Computed values

Q: What does TASK on r²SCAN geometries give for F-43m InAs with [Sn_As] = 1.1×10²¹ cm⁻³ (6.25% of As sites) (periodic dopant array, charge state q = 0, cell fixed to the undoped r2SCAN+rVV10 lattice, no SOC) (remark: the same calculation in HSE06 missed its lab check)?
A: The ΔE_BM (pristine host, rigid-band model, equal hole density) is 0.574 eV, the Drude effective mass for an equal density of holes in the rigid bands of the undoped host is 0.484 m_0 and the unscreened plasma frequency ħω_p (rigid-band model of the undoped host, same hole density) is 1.78 eV.

Task: estimate the TASK on r²SCAN geometries result for Se-site-doped ZnSe (F-43m) with 6.9×10²⁰ Br atoms per cm³ (3.12% of that sublattice) (periodic dopants in charge state q = 0, undoped lattice parameters from r2SCAN, w/o SOC) (remark: the same calculation in HSE06 missed its lab check).
Answer: Burstein–Moss shift ΔE_BM (undoped host, rigid bands, same electron concentration) 1.156 eV, m*_e,opt of the undoped host in the RBA at matched carrier density 0.412 m_0 and unscreened plasma energy of the undoped host in the rigid-band approximation at the same electron concentration 1.52 eV

Q: What does LAK on r²SCAN geometries give for In-site-doped InSb (F-43m) with 4.5×10²⁰ Be atoms per cm³ (3.12% of that sublattice) (periodic dopant array, charge state q = 0, cell fixed to the undoped r2SCAN+rVV10 lattice, no SOC) (remark: the same calculation in HSE06 missed its lab check)?
A: The ΔE_BM (pristine host, rigid-band model, equal hole density) is 0.399 eV, the Drude effective mass for an equal density of holes in the rigid bands of the undoped host is 0.380 m_0 and the unscreened plasma frequency ħω_p (rigid-band model of the undoped host, same hole density) is 1.28 eV.

Q: What does DFT-r2SCAN give for ZnO:Mo (P63mc, [Mo] = 2.6×10²¹ cm⁻³, 6.25% of Zn sites) (periodic array of neutral dopants, undoped r2SCAN lattice, site symmetry m, no SOC) (remark: the same calculation in HSE06 missed its lab check; another form is close in energy, and other methods may prefer it)?
A: The Burstein–Moss shift ΔE_BM (undoped host, rigid bands, same electron concentration) is 1.998 eV, the m*_e,opt of the undoped host in the RBA at matched carrier density is 0.584 m_0 and the unscreened plasma energy of the undoped host in the rigid-band approximation at the same electron concentration is 2.50 eV.

Task: estimate the TASK on r²SCAN geometries result for In-site-doped InAs (F-43m) with 5.6×10²⁰ Ca atoms per cm³ (3.12% of that sublattice) (periodic dopant array, charge state q = 0, cell fixed to the undoped r2SCAN+rVV10 lattice, no SOC) (remark: the same calculation in HSE06 missed its lab check).
Answer: ΔE_BM (pristine host, rigid-band model, equal hole density) 0.365 eV, Drude effective mass for an equal density of holes in the rigid bands of the undoped host 0.460 m_0 and unscreened plasma frequency ħω_p (rigid-band model of the undoped host, same hole density) 1.29 eV

Q: What does TASK on r²SCAN geometries give for Sb-site-doped GaSb (F-43m) with 2.7×10²⁰ S atoms per cm³ (1.56% of that sublattice) (periodic dopant array, charge state q = 0, cell fixed to the undoped r2SCAN+rVV10 lattice, no SOC) (remark: the same calculation in HSE06 missed its lab check)?
A: The Burstein–Moss shift ΔE_BM (undoped host, rigid bands, same electron concentration) is 0.464 eV, the m*_e,opt of the undoped host in the RBA at matched carrier density is 0.160 m_0 and the unscreened plasma energy of the undoped host in the rigid-band approximation at the same electron concentration is 1.54 eV.

Q: What does DFT-r2SCAN give for InSb (F-43m) with Cd on 6.25% of the In sites (9.0×10²⁰ cm⁻³) (periodic array of neutral dopants, at the undoped r2SCAN+rVV10 lattice, no spin-orbit coupling) (remark: the same calculation in HSE06 missed its lab check)?
A: The shift of the absorption edge to higher energy is 0.626 eV, the optical effective mass of holes m*_opt is 0.402 m_0 and the bare plasma energy is 1.76 eV.

Task: estimate the DFT-r2SCAN result for Zn2SnO4 (P4122) with H/(H+O) = 1.56% (7.7×10²⁰ cm⁻³) (ordered neutral dopants, site coordinated by 3 Zn + 1 Sn, undoped-host r2SCAN lattice, point symmetry 1, no SOC) (remark: the same calculation in HSE06 missed its lab check).
Answer: Burstein–Moss shift ΔE_BM (undoped host, rigid bands, same electron concentration) 0.963 eV, m*_e,opt of the undoped host in the RBA at matched carrier density 0.399 m_0 and unscreened plasma energy of the undoped host in the rigid-band approximation at the same electron concentration 1.63 eV